DFT results

According to r2SCAN+rVV10, tetragonal SrLa2InO (P4/mmm) has an imaginary dielectric function ε_2 (interband only) at 0.5 eV of 4.2, an imaginary dielectric function ε_2 (interband only) at 0.75 eV of 17, an imaginary dielectric function ε_2 (interband only) at 1 eV of 34, an imaginary dielectric function ε_2 (interband only) at 1.25 eV of 33, an imaginary dielectric function ε_2 (interband only) at 1.5 eV of 23 and an imaginary dielectric function ε_2 (interband only) at 2 eV of 15.
At the r2SCAN meta-GGA level, trigonal La2PdPt3Sn2 (P3m1) shows an imaginary dielectric function ε_2 (interband only) at 0.5 eV of 50, an imaginary dielectric function ε_2 (interband only) at 0.75 eV of 28, an imaginary dielectric function ε_2 (interband only) at 1 eV of 18, an imaginary dielectric function ε_2 (interband only) at 1.25 eV of 11, an imaginary dielectric function ε_2 (interband only) at 1.5 eV of 8.6 and an imaginary dielectric function ε_2 (interband only) at 2 eV of 7.8.
At the r2SCAN meta-GGA level, HfTaNiP (P21/m) shows an imaginary dielectric function ε_2 (interband only) at 3 eV of 15 and an imaginary dielectric function ε_2 (interband only) at 5 eV of 12.
According to r2SCAN meta-GGA, La2TiPt3Ge4 (P-4m2) has an imaginary dielectric function ε_2 (interband only) at 0.5 eV of 39, an imaginary dielectric function ε_2 (interband only) at 0.75 eV of 30, an imaginary dielectric function ε_2 (interband only) at 1 eV of 27, an imaginary dielectric function ε_2 (interband only) at 1.25 eV of 22, an imaginary dielectric function ε_2 (interband only) at 1.5 eV of 27 and an imaginary dielectric function ε_2 (interband only) at 2 eV of 19.